First-principles data

With r2SCAN+rVV10, we obtain for the band of the C-H stretch of CH2 bonded to C and Ir (the lower in wavenumber of 2 such; one mode per cell) at the reacting site after the step ZnEt* → Zn* + Et* (earlier: ZnEt2 dissociates at its bond to Et) on bare iridium (111) substrate (cell area 1.0 nm²) (remark: noisy force constants; the product may have lower forms) a bond-parallel Cartesian force constant k_∥ between the two bonded atoms of 27.3 eV/Å².
Calculations on the band of the In-O stretch of OH bonded to Ga and In (mixed with the Ga-O stretch of OH bonded to Ga and In; one mode per cell) at the reacting site before the step O-H* + O-AlMe2* → (O)2AlMe* + CH4 (earlier: AlMe3 monomer binds at O-H and loses Me as CH4) on amorphous InGaZnO4 surface model (OH coverage = 6.9 nm⁻²) (cell area 1.2 nm²) with r2SCAN+rVV10 (remark: one small patch, and a learned potential made the glass; noisy force constants) yield a bond-parallel Cartesian force constant k_∥ between the two bonded atoms of 9.3 eV/Å².